DFT results

We ran PET-OMAD-S (machine-learned potential) on the ZnPt2Ge2(10-10) surface (P-3m1) (11.2 Å thin film) and found that its γ_surf is 1.27 J/m². When the (010) surface of NaAuSe2 (P21/c) (8.4 Å film) is calculated with vdW-DF-cx (remark: doubtful: it includes the strain energy of another functional's geometry), the γ_surf is 0.67 J/m².